Calculated properties

α-PbO2-structured TiO2 with 2 In_Ti and 1 W_Ti substitutions in 16 formula units (stress-free, lowest-energy arrangement identified) was studied in r²SCAN+rVV10 (remark: this method missed its lab check; the rutile cell can't hold a distortion that may lower it; these methods wrongly put other TiO2 phases below rutile; the α-PbO2-type cell's phonons weren't tested), where its E − E_rutile equals -47.2 meV per formula unit.
α-PbO2-type TiO2 with 3 P for Ti and 1 Li for Ti in 16 formula units (lowest arrangement found, stress-free) was studied in HSE06 on r²SCAN+rVV10 geometries (remark: the same calculation in r2SCAN+rVV10 missed its lab check; the rutile cell can't hold a distortion that may lower it; the α-PbO2-type cell is partly reconstructed; these methods wrongly put other TiO2 phases below rutile; the α-PbO2-type cell's phonons weren't tested), where its E − E_rutile equals 3.8 meV per formula unit.
α-PbO2-structured TiO2 with 2 Zn_Ti and 4 Sb_Ti substitutions in 12 formula units (stress-free, lowest-energy arrangement identified) was studied in PBEsol (remark: the same calculation in r2SCAN+rVV10 missed its lab check; these methods wrongly put other TiO2 phases below rutile; the α-PbO2-type cell's phonons weren't tested), where its E − E_rutile equals 2.0 meV per formula unit.
Within PBEsol, vanadium- and nitrogen-doped TiO2 anatase (1 V in place of titanium and 1 N in place of oxygen in 16 formula units) (stress-free, lowest-energy arrangement identified) (remark: the same calculation in r2SCAN+rVV10 missed its lab check; these methods wrongly put other TiO2 phases below rutile) is found to have an E − E_rutile of -56.1 meV per formula unit.
lutetium- and fluorine-doped TiO2 anatase (1 Lu in place of titanium and 1 F in place of oxygen in 16 formula units) (stress-free, lowest-energy arrangement identified) was studied in PBEsol (remark: the same calculation in r2SCAN+rVV10 missed its lab check; the rutile cell can't hold a distortion that may lower it; these methods wrongly put other TiO2 phases below rutile), where its E − E_rutile equals -55.9 meV per formula unit.
Within HSE06 on r²SCAN+rVV10 geometries, an anatase TiO2 supercell of 12 formula units containing 4 Sb substituted for Ti and 1 Ti vacancy (stress-free, lowest-energy arrangement identified) (remark: the same calculation in r2SCAN+rVV10 missed its lab check; the rutile cell can't hold a distortion that may lower it; these methods wrongly put other TiO2 phases below rutile) is found to have an E − E_rutile of -13.0 meV per formula unit.
Within LDA, an anatase cell of 16 TiO2 units with dysprosium replacing 1 of the titanium atoms and 1 H in the interstices (stress-free, lowest-energy arrangement identified) (remark: the same calculation in r2SCAN+rVV10 missed its lab check; the rutile cell can't hold a distortion that may lower it; these methods wrongly put other TiO2 phases below rutile) is found to have an E − E_rutile of -22.2 meV per formula unit.